DFT results

Crystal & Space group & Case & Functional & Defect acceptor charge transition level (CTL) relative to E_V from the HSE06 hybrid functional [eV] & HSE06 ionization energy of the deepest defect level, measured from the nearer band edge [eV] \\
\hline
Ag₂HgSiTe₂Se₂ & C2, No. 5 & chromium incorporated on the silicon sublattice & the study of a defect in HSE06 (with r2SCAN+rVV10's lattice and size correction) & 0.39 & 0.39 \\